Calculated properties

Compound & Space group & System & Method & Remark & Result \\
\hline
triclinic AgBi$_3$O$_{10}$P$_2$ & P1, triclinic & N on the O site ($\mathrm{N_{O}}$), at (0.21, 0.51, 0.73), Wyckoff 1a & r2SCAN with HSE06 band edges & further charges may be stable & transition level above valence band (0/-1) 1.22 eV; transition level below conduction band (0/-1) 2.51 eV \\
Y10RhAl3 & P63/mmc & (0001) surface, ending in half a plane of Y over 3 Y & r2SCAN & - & tensile surface stress averaged over directions 0.5 N/m \\
orthorhombic AlAs$_3$Sr$_3$ & Cmce, orthorhombic & Sr vacancy ($\mathrm{V_{Sr}}$), at (0, 0.17, 0.15), Wyckoff 8f, defect E$_{form}$ minimized over allowed chemical potentials & r2SCAN+rVV10 with HSE06 band edges & further charges may be stable & formation energy with Fermi level in mid gap 1.78 eV \\
Ca2GeB2O7 & P-421m & (101) surface, ending in O (out of BO3) over Ca, BO2 (out of BO3) and GeO, from the bulk band edges & HSE06 & - & electron affinity 1.1 eV \\
GaN & P63mc & W migration by the interstitial mechanism, wurtzite, charge +2, unpaired electrons: 2 & r2SCAN & - & migration barrier (within the (0 0 1) plane) 1.07 eV; upper bound on the migration barrier (in all three dimensions) 1.53 eV \\
rhombohedral C$_4$NZr$_5$(10$\bar{1}$1) & R$\bar{3}$m, rhombohedral & terminated by half a plane of N, with Zr beneath & r2SCAN & - & tensile surface stress averaged over directions -1.1 N/m \\
cubic zinc sulphide & F$\bar{4}$3m, cubic & interstitial Sb diffusion, zinc-blende, charge state +1 & r2SCAN & - & migration barrier (in all three dimensions) 0.83 eV \\
monoclinic CuNdS$_2$ & P2$_1$/c, monoclinic & S vacancy ($\mathrm{V_{S}}$), Wyckoff site 4e at 0.41, 0.12, 0.72, growth conditions giving the lowest defect formation energy & r2SCAN with HSE06 band edges & - & formation energy with Fermi level in mid gap 2.65 eV \\
trigonal CN$_2$O$_2$Sm$_2$ & P$\bar{3}$m1, trigonal & Cl on the O site ($\mathrm{Cl_{O}}$), in the growth environment that most promotes this defect & r2SCAN with HSE06 band edges & further charges may be stable & formation energy with Fermi level in mid gap 2.17 eV \\
tetragonal ordered Mg$_{0.75}$Zn$_{0.25}$O & P4/mmm, tetragonal & Li on the Zn site ($\mathrm{Li_{Zn}}$), in the growth environment that most promotes this defect & r2SCAN with HSE06 band edges & further charges may be stable & formation energy with Fermi level in mid gap -0.94 eV \\
monoclinic arsenic selenide(001) & C2/m, monoclinic & As-terminated, with Se beneath & r2SCAN+rVV10 & - & surface energy 0.3 J/m² \\
rhombohedral hafnium disulfide & R$\bar{3}$m, rhombohedral & Al on the Hf site ($\mathrm{Al_{Hf}}$) & r2SCAN+rVV10 with HSE06 band edges & - & transition level above valence band (0/-1) 0.19 eV; transition level below conduction band (0/-1) 1.59 eV \\
trigonal BaCaCr$_2$O$_8$(10$\bar{1}$2) & P$\bar{3}$m1, trigonal & O-terminated, with CrO$_3$ beneath, from the bulk band edges & r2SCAN & - & electron affinity 4.6 eV \\
YAuTe2 & R3m & - & r2SCAN+rVV10 & - & layer strain when freed -0.2 %; layer spacing in the crystal 7.00 Å; shortest contact between layers 4.07 Å \\
monoclinic Cd$_2$MgTe$_3$(010) & Cc, monoclinic & MgCdTe$_2$-terminated, with MgCdTe$_2$ beneath, from the bulk band edges & HSE06 & - & ionization potential 6.0 eV \\
antiferroelectric PZO(001) & - & Pb$_2$O$_2$-terminated, with 2 O beneath and, on the other side, terminated by 2 O, with 2 Zr beneath & r2SCAN & - & mean surface energy 0.83 J/m²; empty surface states below conduction bottom 0.20 eV; mean tensile surface stress averaged over directions 1.8 N/m \\